Simulation summary

Task: estimate the r²SCAN result for Ba12SrCa3Ru8O36 (P-3m1).
Answer: electron effective mass 3.60 m_e

Task: estimate the r2SCAN+rVV10 result for tungsten(VI) oxytetrachloride (WOCl4) (I4).
Answer: electron effective mass 2.80 m_e

Q: What does r2SCAN+rVV10 give for CaCd3Br8 (R-3m)?
A: The electron effective mass is 0.32 m_e.

Task: estimate the r²SCAN result for Ba2ReO5(OH) (Cm).
Answer: electron effective mass 1.80 m_e

Q: What does r2SCAN+rVV10 give for CsCdP (P4/nmm)?
A: The electron effective mass is 0.29 m_e.

Q: What does r2SCAN+rVV10 give for CsLuMnSe3 (Cmcm)?
A: The electron effective mass is 2.30 m_e.

Task: estimate the r2SCAN+rVV10 result for antiperovskite Sr3SbN.
Answer: electron effective mass 0.29 m_e

Task: estimate the r2SCAN+U+rVV10 result for Fr2VBr6 (I4/mmm).
Answer: electron effective mass 2.10 m_e

Task: estimate the r²SCAN result for Li3PmTb2Se6 (C2/m).
Answer: electron effective mass 0.44 m_e

Q: What does r²SCAN give for neodymium heptatantalate (NdTa7O19) (P-6c2)?
A: The electron effective mass is 2.50 m_e.

Task: estimate the r2SCAN+rVV10 result for Ba2AlSbTe5 (Cmc21).
Answer: electron effective mass 0.40 m_e

Q: What does r²SCAN give for calcium titanium sulfide (CaTiS3) (P1)?
A: The electron effective mass is 1.20 m_e.

Q: What does r²SCAN give for NaNd(SeO4)2 (I-4m2)?
A: The electron effective mass is 0.57 m_e.

Q: What does r2SCAN+rVV10 give for TeSe (Fddd)?
A: The electron effective mass is 0.61 m_e.

Task: estimate the r²SCAN result for ScIrO4 (P2_1/c).
Answer: electron effective mass 2.40 m_e

Q: What does r2SCAN+rVV10 give for KTlAg2Br6 (R3)?
A: The electron effective mass is 0.53 m_e.

Task: estimate the r²SCAN result for Rb2MoO2F4 (Ama2).
Answer: electron effective mass 18.00 m_e

Task: estimate the r2SCAN+rVV10 result for Rb3LiU3S8 (R-3m).
Answer: electron effective mass 4.50 m_e

Q: What does r²SCAN give for K3TlNp2O9 (P-3m1)?
A: The electron effective mass is 1.60 m_e.

Q: What does r²SCAN give for Li2Sc2HfS6 (C2/m)?
A: The electron effective mass is 0.61 m_e.

Task: estimate the r2SCAN+U result for GdMo16O44 (P1).
Answer: electron effective mass 1.90 m_e

Q: What does r²SCAN give for CuNb3O8 (P2_1/c)?
A: The electron effective mass is 5.20 m_e.

Q: What does r²SCAN give for CaGeF6 (P312)?
A: The electron effective mass is 0.69 m_e.

Q: What does r2SCAN+U give for LiCrBO3 (P-1)?
A: The electron effective mass is 3.10 m_e.

Q: What does r2SCAN+rVV10 give for FrPbBi (Imm2)?
A: The electron effective mass is 0.27 m_e.

Q: What does r2SCAN+rVV10 give for Cs4MnS4 (P42/nmc)?
A: The electron effective mass is 5.80 m_e.

Task: estimate the r2SCAN+U result for Cs4Rb2ZnFeO5 (Cm).
Answer: electron effective mass 0.45 m_e

Task: estimate the r²SCAN result for Ag2ZnO2 (P4_32_12).
Answer: electron effective mass 0.45 m_e

Task: estimate the r2SCAN+rVV10 result for RbTl2PbBr5 (Immm).
Answer: electron effective mass 0.35 m_e

Task: estimate the r2SCAN+rVV10 result for Cd3(TeO3)2Br2 (C2/m).
Answer: electron effective mass 0.59 m_e

Q: What does r²SCAN give for Zn2AsCl (I-42d)?
A: The electron effective mass is 0.18 m_e.

Task: estimate the r2SCAN+rVV10 result for InAlSe2 (P-1).
Answer: electron effective mass 0.32 m_e